Computed values

HgGa2Se2 (C2/m), (010) surface, 5.6 Å film / hybrid DFT (HSE06) / ionization potential (IP) 5.39 eV